DFT-HSE06 run on rhombohedral Cl3 In1 K1 [R3], -1% biaxial strain parallel to (0001) finished: calculated band gap = 3.00 eV